First-principles data

tetragonal SrMgSi2P4 [#82] was studied in r2SCAN, where its C16 equals -1.4 GPa. Ti3TaO8 [P2] was studied in r2SCAN+U (remark: has imaginary modes), where its most negative vibrational frequency of the lattice equals -461 cm^-1, its high-frequency edge of the phonon DOS equals 832 cm^-1 and its zone-center wavenumber νLO of the highest longitudinal mode equals 832 cm^-1. Within r2SCAN with spin–orbit coupling, electrons in monoclinic Mg2HfZrN4 [#10] is found to have a Seebeck coefficient at 300 K and a carrier concentration of 1e+18 cm⁻³ of -483 μV/K, a Seebeck coefficient at 300 K and a carrier concentration of 1e+19 cm⁻³ of -290 μV/K, a Seebeck coefficient at 300 K and a carrier concentration of 1e+20 cm⁻³ of -124 μV/K and a Seebeck coefficient at 300 K and a carrier concentration of 1e+21 cm⁻³ of -32 μV/K. tetragonal CaAg2P4O12 [#125] (at a temperature of 300 K) was studied in r2SCAN, where its median free path ℓ of the phonons that carry heat equals 4.1 nm, its median velocity of the phonons responsible for heat conduction equals 1.9 km s⁻¹ and its median τ of heat-carrying phonons equals 2.4 ps. Within r2SCAN, Zn4Be3Si3O12S [P-43n] is found to have an electron Fröhlich coupling constant of 1.62, an electron-polaron binding energy Eb of 121 meV, a m*_pol (electron) of 0.60 m0 and an average ħω_LO of 73 meV. Within r2SCAN, hexagonal CoAuS2 [#194] (at a temperature of 600 K) is found to have a third-order force as a percentage of the second-order force for classical thermal displacements of 21, a percent 4-phonon contribution to τ⁻¹ of heat-carrying phonons of 19 and a wave-like tunneling share of κL in percent of 1. Within r2SCAN+rVV10, tetragonal KMgAs [#129] (at a temperature of 600 K) is found to have a median free path ℓ of the phonons that carry heat of 11 nm, a median velocity of the phonons responsible for heat conduction of 2.5 km s⁻¹ and a median τ of heat-carrying phonons of 4.0 ps. Within r2SCAN, β-tungsten diphosphide is found to have a plasma frequency ωp of 2.4 eV, a vF,rms of 0.43 ×10⁶ m/s, a density of states at the Fermi level for both spins of 0.17 per eV per atom, a total e–ph coupling constant of 0.19, a transport EPC parameter of 0.19 and a phonon energy ħω where cumulative λtr(ω) reaches λtr/2 of 31 meV. Within r2SCAN, orthorhombic Ca2SnO4 (dicalcium stannate) [#74] is found to have an E_f of -2.65 eV per atom. Within r2SCAN+U, monoclinic K2Co3V2O8(OH)2 [#12] (remark: without LO-TO splitting) is found to have a highest optical phonon frequency at Γ of 3562 cm^-1. Within r2SCAN+rVV10, monoclinic In4SiS4 [#9] is found to have a minimum Si–S interatomic distance of 2.12 angstrom and a minimum In–S interatomic distance of 2.62 angstrom. Ba3Nb16O23 [Cmmm] was studied in r2SCAN, where its average on-site harmonic force constant for barium equals 83 N/m, its average on-site harmonic force constant for niobium equals 305 N/m and its average on-site harmonic force constant for oxygen equals 188 N/m.